First-principles data

With r2SCAN meta-GGA, we obtain for tungsten (110) surface (bcc) with one chemisorbed or physisorbed hydrogen atom per cell (114 Å² surface cell) (remark: not checked against measurements) a share of surface-reflected electrons that conserve k∥ of 0.93 and a fraction of electron reflection that is interband of 0.07.
Calculations on the reaction Si-H* + MgCp2 → Si-Mg(C5H5)* + CpH (ligand exchange on a hydrogen-ended surface) on H-terminated Si(100)-(2×1) with one H per dimer atom (1.18 nm² cell) with r2SCAN+rVV10 yield a Mg-Si bond length of the newly formed bond in the product of 2.55 angstrom.
Calculations on the reaction Si-CH3 + CH3OH → Si-OCH3 + CH4 of one molecule with one Si-CH3 bond in hydrogenated amorphous silicon carbonitride (SiCN:H) with 39% H (modelled as Si36N22C28H54) (at one 1.86 Å bond picked as typical, with the attacked Si bonded to 3 N and 1 C, and the leaving C to 3 H and 1 Si at angles of 109°, 112° and 113° to the bond) with r2SCAN+rVV10 (remark: not checked against measurements; the glass is a bond-switching model) yield a ΔE(free molecule + empty glass → pre-reaction complex) of -0.60 eV.
With HSE06 (partly with r2SCAN force constants) + T-matrix and Boltzmann transport, we obtain for substitutional In (InC) in diamond (C) (charge +1, 2 unpaired electrons, no free-carrier scattering, 1e20 defects/cm³) (remark: the same calculation in r2SCAN missed its lab check on dopants that give free carriers; leaves out scattering by the defect's spin or reorientation; rough, as its spin state depends on the k-points) an average mass-only phonon-defect scattering rate at 4 THz of 5.2 ns⁻¹, an average mass-only phonon-defect scattering rate at 6 THz of 81 ns⁻¹, an average mass-only phonon-defect scattering rate at 8 THz of 940 ns⁻¹, an average mass-only phonon-defect scattering rate at 12 THz of 120 ns⁻¹, an average mass-only phonon-defect scattering rate at 16 THz of 62 ns⁻¹ and an average mass-only phonon-defect scattering rate at 24 THz of 75 ns⁻¹.
Calculations on the etch step (*O)SiF3 + COF2(g) → *OCOF + SiF4(g) (COF2 breaking the last Si-O back bond; once the site has reacted with 2 HF) on α-cristobalite SiO2(101) with 4.9 F per nm² (1.63 nm² cell) with transition-state theory on HSE06-D3(BJ)//r2SCAN+rVV10 (remark: r2SCAN+rVV10 missed its lab check on barriers) yield a log₁₀ of the barrier-crossing rate (s⁻¹ per free site) from the gas phase at 25 °C and 1 Torr of -32.3, a log₁₀ of the barrier-crossing rate (s⁻¹ per free site) from the gas phase at 250 °C and 1 Torr of -18.7, a log₁₀ of the barrier-crossing rate (s⁻¹ per free site) from the gas phase at 600 °C and 1 Torr of -11.2, a log₁₀[k(25 °C)/s⁻¹] for reaction from the adsorbed complex of -26.9, a log₁₀[k(250 °C)/s⁻¹] for reaction from the adsorbed complex of -11.1 and a log₁₀[k(600 °C)/s⁻¹] for reaction from the adsorbed complex of -2.7.
With r2SCAN on r2SCAN+rVV10 geometries, we obtain for intact adsorbed SiMe2(NMe2)2 on amorphous Al2O3 with 7.2 OH per nm² (coverage 0.90 per nm²) (remark: one small patch, and a learned potential made the glass; the surface is metastable, as it has a lower form) a ΔE_vac relative to the adsorbate-free surface of -1.07 eV.
Calculations on the asymmetric 52.2° grain boundary (3 -4 0)/(2 -11 10) (Σ75) in CsCl-type RuAl with DFT (PBEsol) (remark: not checked against measurements) yield a γ_GB of 1.67 J/m2.
Calculations on the initial uptake of (cyclopentadienyl)tris(dimethylamido)hafnium after the inhibitor benzaldehyde (100 Pa; a full layer wherever it stays) on bare Ru(0001) versus amorphous HfO2 with 6.7 OH per nm² (precursor at 10 Pa) with transition-state theory on r2SCAN+rVV10 (no better than guessing on published processes) (remark: this method missed its lab check on sticking probabilities; first steps on ideal surfaces, not a film's selectivity; one patch of a glass that a learned potential made; this approach missed its lab check on selectivity; uptake on Ru(0001) may be too high) yield a log10 uptake rate on Ru(0001) minus log10 uptake rate on HfO₂ at 150 °C of -12.8, a log10 uptake rate on Ru(0001) minus log10 uptake rate on HfO₂ at 250 °C of -12.5 and a log10 uptake rate on Ru(0001) minus log10 uptake rate on HfO₂ at 350 °C of -12.2.